* B2 VRu [Pm-3m], As substituting for V, 1 in 16: r2SCAN+D3(BJ)-ATM substitution energy E_sub -1.03 eV